Calculated properties

Formula  Space group  measured  Functional  Result
Zn2As2O7 (zinc pyroarsenate)  C2/m  -  r²SCAN  ρ 4.98 g/cm3; decomposition energy ΔEd (compound minus competing phases) 14 meV atom⁻¹; cohesive energy per atom 4.03 eV/atom
Fe5Zn3  Cmmm  -  r²SCAN  ρ 7.99 g/cm3; decomposition energy ΔEd (compound minus competing phases) 21 meV atom⁻¹; cohesive energy per atom 3.46 eV/atom; Fermi-level density of states 0.49 per eV per atom
A15 Nb3Ge  Pm-3n  density = 8.47 g/cm³ (β-W type, X-ray density)  r²SCAN  ρ 8.56 g/cm3; decomposition energy ΔEd (compound minus competing phases) 50 meV atom⁻¹; cohesive energy per atom 6.13 eV/atom; Fermi-level density of states 1.34 per eV per atom
Pt2Mo-type MoNi2  -  -  r²SCAN  ρ 9.83 g/cm3; decomposition energy ΔEd (compound minus competing phases) 6 meV atom⁻¹; cohesive energy per atom 5.02 eV/atom; Fermi-level density of states 0.69 per eV per atom
δ-titanium nitride  -  density = 5.4 g/cm³ (cubic, 293 K)  revTPSS  ρ 5.43 g/cm3; Fermi-level density of states 0.40 per eV per atom
Ta2VB4  Immm  -  r²SCAN  ρ 11.03 g/cm3; decomposition energy ΔEd (compound minus competing phases) 50 meV atom⁻¹; cohesive energy per atom 7.27 eV/atom; Fermi-level density of states 0.34 per eV per atom
Mg2V2O7 (magnesium pyrovanadate)  C2/c  Mg2V2O7 (triclinic, P-1): density = 3.26 g/cm³ (calculated from X-ray cell)  r²SCAN  ρ 2.98 g/cm3; decomposition energy ΔEd (compound minus competing phases) 9 meV atom⁻¹; cohesive energy per atom 5.74 eV/atom
Bi2PdO4  P4/ncc  density = 8.9 g/cm³ (tetragonal, Bi2CuO4 type, X-ray density, X-ray diffraction)  r²SCAN  ρ 8.77 g/cm3; decomposition energy ΔEd (compound minus competing phases) -15 meV atom⁻¹; cohesive energy per atom 3.96 eV/atom
Ga4GeC4  P63mc  -  r²SCAN  ρ 6.01 g/cm3; decomposition energy ΔEd (compound minus competing phases) 463 meV atom⁻¹; cohesive energy per atom 4.61 eV/atom
Y2PI2  R-3m  -  r²SCAN+D4  ρ 4.97 g/cm3; decomposition energy ΔEd (compound minus competing phases) -96 meV atom⁻¹; Fermi-level density of states 0.28 per eV per atom
La3Sn2O  Pnma  -  r²SCAN  ρ 6.01 g/cm3; decomposition energy ΔEd (compound minus competing phases) 74 meV atom⁻¹; cohesive energy per atom 5.15 eV/atom; Fermi-level density of states 0.37 per eV per atom
Rh7Sn  Fm-3m  -  r²SCAN  ρ 12.11 g/cm3; decomposition energy ΔEd (compound minus competing phases) 8 meV atom⁻¹; cohesive energy per atom 5.30 eV/atom; Fermi-level density of states 0.91 per eV per atom
TmNi3As2  C2/m  -  r²SCAN+rVV10  ρ 9.61 g/cm3; decomposition energy ΔEd (compound minus competing phases) 4 meV atom⁻¹; Fermi-level density of states 0.47 per eV per atom
YAl  Cmcm  density = 3.921 g/cm³ (X-ray density)  PBEsol  ρ 4.03 g/cm3; decomposition energy ΔEd (compound minus competing phases) 32 meV atom⁻¹; Fermi-level density of states 1.17 per eV per atom
Sr-åkermanite (Sr2MgSi2O7)  P-421m  -  r²SCAN  ρ 3.68 g/cm3; decomposition energy ΔEd (compound minus competing phases) -18 meV atom⁻¹; cohesive energy per atom 6.12 eV/atom
Bi3SiO7  P63  -  r²SCAN  ρ 8.32 g/cm3; decomposition energy ΔEd (compound minus competing phases) 105 meV atom⁻¹; cohesive energy per atom 4.50 eV/atom; Fermi-level density of states 0.25 per eV per atom